First-principles data

loss of one H atom from adsorbed CHCHCHCC to the Ru(101̄1) surface, leaving CCHCHCC* and H* by harmonic transition-state theory on RPBE//rev-vdW-DF2 -> log10 of the forward rate constant in s⁻¹ (200 °C) 9.4, log10 of the forward rate constant in s⁻¹ (300 °C) 10.1, log10 of the forward rate constant in s⁻¹ (400 °C) 10.6, log10 of the backward rate constant in s⁻¹ (300 °C, per site at unit coverages) 5.4
NH₃ + I → NH₂ + HI reaction with all species adsorbed on Rh(111) by harmonic transition-state theory on rev-vdW-DF2 (remark: this method missed its lab check on barriers; only an estimate, as no saddle converged) -> log10 of the forward rate constant in s⁻¹ (200 °C, per site at unit coverages) -12.6, log10 of the forward rate constant in s⁻¹ (300 °C, per site at unit coverages) -8.1, log10 of the forward rate constant in s⁻¹ (400 °C, per site at unit coverages) -4.9, log10 of the backward rate constant in s⁻¹ (300 °C, per site at unit coverages) 9.4